Simulation summary

HSE06 ΔSCF on r²SCAN+rVV10 geometries gives a surface O atom (bonded to 2 Hf, and to Ru of the adsorbate; 0.7 Å below the adsorbate-free surface's top heavy atom) beside the adsorbed product of the step O-H* + Ru(EtCp)(dmpd) → O-Ru(EtCp)* + Hdmpd (dmpd = 2,4-dimethylpentadienyl) on hydroxylated (-111) face of monoclinic-phase HfO2 bearing 2.3 terminal and 2.3 bridging OH groups per square nanometer (θ = 0.76 nm⁻²) (remark: its lab check passed, but had no case like this; the product may have lower forms) a core-level O 1s binding energy (from the vacuum level of the adsorbate-free surface, calibrated to one measured line) of 534.39 eV and a core-level O 1s binding-energy shift (relative to the substrate's own line) of -0.80 eV.
DD-PBE0 gives N on O's site in amorphous In-Zn oxide (In:Zn = 1:1) (at an O site originally bonded to In at 2.08 Å, In at 2.09 Å, In at 2.26 Å, In at 2.33 Å) (remark: a learned potential made the glass; not checked against measurements, and a related check on crystals missed; a single hole may be bound too weakly; one site in one model; includes a lasting rearrangement of the glass) an effective correlation energy U of -0.01 eV.
LAK predicts that SrAlSi (P-6m2) (r2SCAN structure) has a product ρλ of resistivity and mean free path (constant mean free path, along a) of 17.8 ×10⁻¹⁶ Ω m², a product ρλ of resistivity and mean free path (constant mean free path, along c) of 29.5 ×10⁻¹⁶ Ω m² and a product ρλ of resistivity and mean free path (constant mean free path, from the conductivity's mean over directions) of 20.5 ×10⁻¹⁶ Ω m².
r²SCAN with HSE06 band edges predicts that arsenic-site nitrogen (N_As) in GaAs (gallium(III) arsenide) (under the most favourable growth conditions for the dopant, Δμ_N = -1.03 eV and Δμ_As = -0.64 eV relative to the elemental phases) (remark: not checked against measurements) has a formation energy with Fermi level at valence band top (charge 0) of 1.80 eV, a formation energy with Fermi level at valence band top (charge -1) of 3.28 eV and a formation energy with Fermi level in mid gap of 1.80 eV.
RPBE on r²SCAN geometries gives glide on (011) with slip vector 1/2[11-1] in In (indium) (I4/mmm) (remark: not checked against measurements) a unstable stacking fault energy (also relaxed sideways) of 75.9 mJ/m².
LAK on r²SCAN geometries predicts that an O atom (bonded to 1 In and 3 Zn; 3.96 Å from the defect) at interstitial H (charge -1; as H on metal; nearest metals In at 1.8 Å, In at 1.9 Å, Zn at 2.6 Å, Ga at 2.8 Å and In at 3.4 Å) in amorphous InGaZnO4 of low density (5.24 g/cm³) (remark: such values missed their lab check; a learned potential made the glass; usually not the lowest form at this charge; includes a lasting rearrangement of the glass) has a quadrupole coupling C_Q of ¹⁷O of 1.81 MHz.
ωB97M-V//ωB97X-D3(BJ) gives the gas-phase dissociative ionization e⁻ + MoMeF5 → MoMeF4⁺ + F + 2 e⁻ (remark: not checked against measurements; a ground state's spin is unsure) a thermochemical threshold energy at 0 K of 12.50 eV.
rev-vdW-DF2 gives the reaction Mo((CH3)3CN)2(N(CH3)2)2(g) → Mo(s) + 2 CH3C(CH2)CH3(g) + 4 HCN(g) + 5 H2(g) (remark: this method missed its lab check, putting depositions too far uphill) an electronic reaction energy of 8.91 eV, a reaction free energy with each gas at 1 bar (200 °C) of 0.59 eV, a reaction free energy with each gas at 1 bar (300 °C) of -0.84 eV and a reaction free energy with each gas at 1 bar (400 °C) of -2.28 eV.
GGA-PBEsol gives the Nb vacancy on Al-terminated D022 Al3Nb(110) (ideal cut, lowest-energy termination) (remark: the same calculation in r2SCAN missed its lab check on pure metals' adatoms; a lower path may exist) a migration barrier (along [-110]) of 4.52 eV, an activation energy of diffusion, formation plus migration (along [-110], stoichiometric crystal at 300 °C) of 6.73 eV, a migration barrier (across [-110]) of 4.52 eV and an activation energy of diffusion, formation plus migration (across [-110], stoichiometric crystal at 300 °C) of 6.73 eV.
rev-vdW-DF2 gives Co(0001)-adsorbed SiN(C(CH3)(NCH3))(CH3) (remark: this method missed its lab check) a formation energy (against CH4(g), NH3(g), SiH4(g) and H2(g)) of 2.58 eV.
rev-vdW-DF2 gives N(CH3)3 on Rh(111) with 9.9 preadsorbed AlCl per nm² (A = 1.01 nm²) a C-N bond length within the adsorbate of 1.46 Å.
rev-vdW-DF2//r²SCAN+rVV10 predicts that the reaction AlCl3 → AlCl2* + Cl* at a full inhibitor layer of aniline (bound by aniline → C6H6N* + ½ H2; 2.0 per nm²), less one molecule per cell, on bare tungsten(110) (supercell area of 1.48 nm²) (remark: not checked against measurements) has a transition-state energy (relative to the separated reactants) of -2.81 eV, an activation barrier (from the adsorbed state) of 0.00 eV and a reaction energy (from the separated reactants to the adsorbed products) of -3.07 eV.
r²SCAN+rVV10 predicts that one N2 molecule in amorphous SiOCN containing 11 atomic percent hydrogen (modeled as Si40O40N18C10H14) (most favorable site in one cell, center to nearest glass atom 2.78 Å before insertion, shortest contact after insertion 2.70 Å for N–H, no thermal motion) (remark: the glass is a bond-switching model; for the intact gas, which may also react with the glass) has a Bader charge of the molecule of -0.01 e, a bond length in the molecule of 1.113 Å, a largest displacement of an atom of the glass of 0.04 Å and a strain energy of the glass of 0.00 eV.
ωB97M-V//ωB97X-D3(BJ) gives gaseous Si(NEt2) (name: (diethylamido)silicon) a Si 3p share of the orbital emptied by vertical ionization of 95 % and a root-mean-square radius of the orbital emptied by vertical ionization of 1.8 Å.
optB88-vdW//rev-vdW-DF2 gives the reaction NH3* → NH2* + H* on Ru(10-11) (remark: the same calculation in rev-vdW-DF2 missed its lab check) an activation barrier from the adsorbed reactant of 0.93 eV and an energy of the transition state relative to the gas-phase reactant of -0.28 eV.
r²SCAN on HSE06 geometries gives a defect pair of an aluminum vacancy defect and nitrogen-site carbon (Vac_Al–C_N) in AlN (aluminum nitride) (charge -1, spin 1/2, about Cs symmetry, nucleus: N with 3 Al at 1.87 to 1.89 Å, with the most spin) (remark: this charge is never the stable one; in a test radical the isotropic part was over 25% off the all-electron value) an isotropic ¹⁴N hyperfine coupling a of 50.1 MHz and an axial ¹⁴N hyperfine coupling b (A∥ = a + 2b) of 34.4 MHz.
optB88-vdW//rev-vdW-DF2 predicts that CH3C(CH2)C(CH3)CH3 surface species on a RuAl(100) slab with aluminum termination (remark: the same calculation in rev-vdW-DF2 missed its lab check) has a formation energy (against CH4(g) and H2(g)) of 3.57 eV.
HSE predicts that cadmium on a lattice site (Cd_Si) in Si (silicon) (charge -1, spin 1/2, about Cs symmetry, nucleus: Si with 4 Si at 2.36 Å, 5.84 Å from the atom with the most spin, mean of 2 alike) (remark: sensitive to the k-mesh) has a net spin on the atom (in its Voronoi cell) of 0.014 electrons, a net s spin on the atom (in its PAW sphere) of 0.001 electrons and a net p spin on the atom (in its PAW sphere) of 0.005 electrons.
r²SCAN predicts that the (111) coherent twin boundary in ZnSe (zinc(II) selenide) (F-43m) (rotation twin, p = 2×10²⁰ cm⁻³) has an expansion normal to the fault of 0.014 Å.
r²SCAN gives layered hexagonal (held flat) AlN with Mg on 12.5% of the cation sites and Sn on 12.5% of the cation sites (stress-free, one quasi-random Al36Mg6Sn6N48 cell) (remark: the same calculation in HSE06 missed its lab check) a calculated band gap (counting any defect levels) of 2.22 eV.
r²SCAN gives an In atom (neighbours O at 2.02, 2.02, 2.13, 2.15 and 2.17 Å; nearest metal Zn at 3.08 Å; 2.52 Å from the defect) at interstitial H (charge +1; as a hydroxyl; nearest metals In at 2.4 Å, In at 2.5 Å, Ga at 2.6 Å, In at 2.8 Å and In at 3.0 Å) in amorphous phase of In-Ga-Zn-O with 2:1:1 cation stoichiometry (remark: not checked against measurements; a learned potential made the glass; without the cell's charged background, about 0.2 eV higher per unit of positive charge; with the core hole its sign may differ) an initial-state In 1s binding-energy shift (relative to its element's mean in the defect-free film) of -0.19 eV and an initial-state In 1s binding-energy shift (relative to the same atom without the defect) of 0.46 eV.
rev-vdW-DF2 predicts that a single-atom Ti adsorbate on the Se face of unsupported Janus 2H MoSSe monolayer (remark: the same atoms are lower as another defect; such values missed their lab check) has a transition level above valence band (+1/0) of 0.75 eV, a transition level below conduction band (+1/0) of 0.86 eV, a transition level relative to the vacuum level (+1/0) of -5.11 eV, a transition level above valence band (0/-1) of 1.64 eV, a transition level below conduction band (0/-1) of -0.03 eV and a transition level relative to the vacuum level (0/-1) of -4.22 eV.
rev-vdW-DF2 predicts that solid W(C12H10N3)2(NtBu)2 (C12H10N3 has SMILES c1ccc(N=N[N-]c2ccccc2)cc1) (crystal of discrete molecules packed in P-1, 2 f.u. in the primitive cell) has a density of 1.528 g/cm³.
r²SCAN+rVV10 predicts that the band of the O-H stretch of hydrogen-bonded OH bonded to Si (the 3rd highest in wavenumber of 3 such; one mode per cell) at the reacting site before the step O-H* + O-Hf(C5H5)(NMe2)2* → (O)2Hf(C5H5)(NMe2)* + HNMe2 (earlier: HfCp(NMe2)3 binds at O-H and loses NMe2 as HNMe2) on a-SiO2 (4.1 OH/nm²) (simulation cell of 1.5 nm²) (remark: such values missed their lab check in r2SCAN+rVV10; one small patch, and a learned potential made the glass) has a harmonic wavenumber of 3025 cm-1 and a harmonic wavenumber with D in place of H of 2213 cm-1.